Computed values

SnGa₂Au₂Sr (P3̄m1, no. 164) | r²SCAN | density of states at the Fermi level: 0.37 per eV per atom
ScLa₄Sb₅ (I4/mmm, no. 139) | r2SCAN+rVV10 | ε2^inter(3 eV): 11 | ε2^inter(5 eV): 9.7